First-principles data

Compound & Case & Theory & Remark & Ti 2p3/2 BE (vs. E_vac of the adsorbate-free surface, one-point calibration to experiment) [eV] \\
\hline
clean (101) face of TiO2 in the anatase structure & surface Ti atom (bonded to 5 O, and to Cl of the adsorbate; 0.8 Å below the adsorbate-free surface's top heavy atom; one of 2 alike) beside reacted SiHCl3 (split into Cl2HSi (on O and Ti) and Cl (on Ti)), surface coverage 0.86 nm⁻² & PBEsol ΔSCF on r2SCAN+rVV10 geometries & its lab check passed, but had no case like this; its calibration, in a metal, may not carry over; other products may be lower; less sure for a transition metal in a compound & 462.83 \\